| Crystal | Space group | System | Theory | Result |
|---|---|---|---|---|
| PdPt4Sb | P-1 | - | r²SCAN | resistivity times mean free path along worst axis 17.0 ×10⁻¹⁶ Ω m² |
| LiAcVN3 | Cmcm | - | r²SCAN | hole mass (along c) 0.26 m_e; hole mass (along b) 2.0 m_e; hole mass (along a) 5.9 m_e |
| Ba2Sr2Sn15 | R-3m | - | r²SCAN | states at the Fermi level per eV per atom of its element (Ba 5d) 0.49; states at the Fermi level per eV per atom of its element (Sr 4d) 0.40; states at the Fermi level per eV per atom of its element (Sn 5s) 0.096; states at the Fermi level per eV per atom of its element (Sn 5p) 0.46 |
| C17H19NO2S | Cc | - | r²SCAN with spin–orbit coupling | valence spin splitting 0.00 meV; conduction spin splitting 0.00 meV |
| CsRb2Ag2Cl7 | I4/mmm | - | r²SCAN+rVV10 | colour CIELAB (L*) 29; colour CIELAB (a*) 25; colour CIELAB (b*) 29; colour CIELAB (C*) 38 |
| BaAu2GaSn | P4/nmm | - | r²SCAN | electrons per atom (filled shells, Ba 5p) 6.0; band centre from the Fermi level (filled shells, Ba 5p) -13.53 eV; electrons per atom (filled shells, Au 5d) 9.6; band centre from the Fermi level (filled shells, Au 5d) -4.82 eV; electrons per atom (filled shells, Ga 4s) 1.5; band centre from the Fermi level (filled shells, Ga 4s) -6.03 eV |
| Cs2WCl2F4 | C2/m | - | HSE | sizes of the largest moments within atomic spheres (W) 0.88 μB |
| Sc2PtCu | Fm-3m | - | r²SCAN | absorption of a small sphere in water (400 to 700 nm) 28 μm²/μm³; absorption of a small sphere in water (700 to 1350 nm) 7.1 μm²/μm³ |
| Hf3S | Cmcm | - | r²SCAN | elastic constant (C11) 171 GPa; elastic constant (C12) 117 GPa; elastic constant (C13) 158 GPa; elastic constant (C22) 197 GPa; elastic constant (C23) 65.7 GPa; elastic constant (C33) 145 GPa |
| Sc3SiSe | P2_1/m | - | r²SCAN | mean Bader basin volume (Sc) 14.1 Å³; mean Bader basin volume (Si) 35.3 Å³; mean Bader basin volume (Se) 32.4 Å³ |
| Ca2Ag3Al2 | C2/m | - | r²SCAN | absorption of a small sphere in water (400 to 700 nm) 29 μm²/μm³; absorption of a small sphere in water (700 to 1350 nm) 4.7 μm²/μm³ |
| Cu14AuGe | Amm2 | - | r²SCAN | states at the Fermi level per eV per atom of its element (Cu 3d) 0.11; states at the Fermi level per eV per atom of its element (Au 5d) 0.11; states at the Fermi level per eV per atom of its element (Ge 4s) 0.085; states at the Fermi level per eV per atom of its element (Ge 4p) 0.53 |
| Ba3Fe2HfO8 | P-3m1 | - | r²SCAN+U | formation energy -2.8 eV/atom |
| YNiZn3 | P21/m | - | r²SCAN | plasma frequency 4.37 eV; rms Fermi velocity 4.44 ×10⁵ m/s; resistivity times mean free path 12.1 ×10⁻¹⁶ Ω m²; lowest plasma frequency 3.64 eV; highest plasma frequency 5.01 eV; resistivity times mean free path along best axis 9.30 ×10⁻¹⁶ Ω m² |
| NaPa2UO8 | F222 | - | r²SCAN | effective density of valence states at 300 K 7.6e+20 per cm³; distance to the next valence band of its spin 1.81 eV; distance to the valence top of the other spin 1.87 eV |
| La2Cl5 | P2_1/m | - | r²SCAN+rVV10 | electron density of states mass 5.2 m_e; effective density of conduction states at 300 K 2.9e+20 per cm³; distance to the next conduction band of its spin 0.02 eV; hole mass 22 m_e; hole density of states mass 13 m_e; effective density of valence states at 300 K 1.1e+21 per cm³ |
| Hf3Zr3MnTe2 | P-62m | - | r²SCAN with spin–orbit coupling | magnetic anisotropy constant -1.35 MJ/m³; magnetic anisotropy energy -1.6 meV per magnetic atom; spin magnetisation 0.15 T |
| CuSnO(AsO4) | C2/c | - | r²SCAN | electrons per atom (filled shells, As 4s) 0.6; band centre from the Fermi level (filled shells, As 4s) -11.70 eV; electrons per atom (filled shells, As 4p) 1.2; band centre from the Fermi level (filled shells, As 4p) -7.81 eV; electrons per atom (filled shells, O 2p) 4.9; band centre from the Fermi level (filled shells, O 2p) -5.43 eV |
| YAg3 | I4/mmm | - | r²SCAN | unscreened plasma energy of free electrons 5.14 eV; least unscreened plasma energy over polarisations 4.18 eV; lowest plasmon 10.11 eV; plasmonic quality −ε1/ε2 at 633 nm 0.49; sunlight absorbed by an opaque piece 35 %; daylight through a 10 nm film 43 % |
| LaNiPdAl | P6_3mc | - | r²SCAN | field gradient Vzz (La) -11.0 ×10²¹ V/m²; field gradient's asymmetry (La) 0.00; quadrupole coupling size (La) 55.0 MHz; highest NQR line (La) 11.8 MHz; field gradient Vzz (Ni) 3.83 ×10²¹ V/m²; field gradient's asymmetry (Ni) 0.00 |
| Zr5CuBi3 | P6_3/mcm | - | r²SCAN | calculated band gap with spin-orbit coupling 0.00 eV |
| La4BiAsS2 | P2/m | - | r²SCAN+rVV10 | elastic constant (C44) 58.2 GPa; elastic constant (C55) 57.6 GPa; elastic constant (C66) 43.3 GPa; elastic constant (C15) -24.8 GPa; elastic constant (C25) 22.3 GPa; elastic constant (C35) 0.7 GPa |
| Gd2LuSbO7 | Imma | 155Gd Mössbauer spectrum | r²SCAN | mean isomer shift against a source in SmPd3 0.60 mm/s |
| PbBiInO6 | P42nm | - | r²SCAN | volume 14 Å³/atom |